## WMoS₄ (P6̄m2), at p = 6 GPa
PBE+D3(BJ) results
lattice constant a: 3.104 Å
lattice constant c: 11.51 Å
density: 7.056 g/cm³
mean distance to the nearest neighbour: 2.385 Å
shortest distance from S to its first shell of neighbours: 2.380 Å
longest distance from S to its first shell of neighbours: 2.390 Å

## In₅PAs₄ (Cm)
PET-OMat-S+D3(BJ) (machine-learned potential) results
elastic Debye temperature: 242.2 K